Calculations on an N atom (bonded to 4 Ga at 1.94 to 2.06 Å; 0.6 Å into the Al0.25Ga0.75N from the interface at the N face (000-1) of Al0.25Ga0.75N) in a stack of SiO<sub>2</sub>/Al<sub>0.25</sub>Ga<sub>0.75</sub>N structure with polar interfaces with HSE06 ΔSCF (remark: atoms' shifts narrowly missed their lab check; one small model of the interface) yield a core-level shift (CLS) of N 1s from its mean binding energy at interior sites of the Al<sub>0.25</sub>Ga<sub>0.75</sub>N of 0.34 eV.